DFT results

## orthorhombic NbHfN2 (space group Pmmn)
PET-OMat-S (machine-learned potential) results
bulk modulus K: 286 GPa

## Cd3Se3O10 (space group P21), -4.5% biaxial strain in the (010) plane, other dimensions held
PET-MAD-S 1.6 (machine-learned potential) results
energy relative to the unstrained structure: 24.05 meV atom⁻¹
mean in-plane stress σ_∥ (positive = tensile): -6.689 GPa

## orthorhombic Sn2La3N3O4 (space group Immm)
PBE results
formation energy: -1.63 eV per atom

## orthorhombic ordered Ba0.5Sr0.5CaSn (space group Pmn21)
PBEsol results
calculated band gap E_g: 0.24 eV